Calculated properties

## CO adsorbed on O-precovered Mo(110) with 6.2 O atoms per nm², A = 1.12 nm²
r²SCAN+rVV10//rev-vdW-DF2 results
remark: the same calculation in rev-vdW-DF2 missed its lab check on clean surfaces
ΔE$_{ads}$ (negative for stable adsorption): -1.84 eV
E$_{ads}$ − E$_{ads}$(clean surface), positive if weaker: 0.32 eV

## aqueous-phase complexation reaction Ti(OH)$_{4}$(H$_{2}$O)$_{2}$ + C$_{9}$H$_{7}$NO ⇌ Ti(C$_{9}$H$_{6}$NO)(OH)$_{3}$(H$_{2}$O) + 2 H$_{2}$O, ligand, in any protonation state: 8-hydroxyquinolinate
ωB97M-V/SMD//B3LYP-D4 with no outer waters results
remark: not checked against measurements, and ωB97M-V/SMD's mean absolute error on binding constants is 8.1 log units
decimal logarithm of the equilibrium constant K at 25 °C: 9.0
standard free energy of reaction (ΔG°_r, 25 °C): -51.2 kJ mol⁻¹

## CsCl-type PdAl, (111) single crystal, in-plane transport perpendicular to [10$\bar{1}$], fully diffuse surface scattering (p = 0)
r²SCAN + a Boltzmann size-effect model results
remark: not checked against measurements; its bulk resistivity comes from a calculation that missed its lab check
resistivity of a 5 nm wide square wire at 295 K: 23.5 micro-ohm cm
resistivity of a 10 nm wide square wire at 295 K: 15.6 micro-ohm cm
resistivity of a 20 nm wide square wire at 295 K: 11.5 micro-ohm cm

## pristine Zn–O bond near the a-SiO$_{2}$/a-InGaZnO$_{4}$ interface (structural model 2), 0.1 Å into the amorphous SiO2 from interface 1, total charge 0, reaction: Zn-O + HF → Zn-F + H-O
r²SCAN+rVV10 + transition-state theory with a kT/h prefactor results
remark: one path at one site in one model; may include a change elsewhere in the stack; not checked against measurements
log10 k$_{f}$ (k$_{f}$ in s⁻¹, ZPE-corrected) at 125 °C: 7.5
log10 k$_{f}$ (k$_{f}$ in s⁻¹, ZPE-corrected) at 400 °C: 9.9
zero-point-corrected log10 of the reverse reaction rate in s⁻¹ at 125 °C: 1.2
zero-point-corrected log10 of the reverse reaction rate in s⁻¹ at 400 °C: 6.2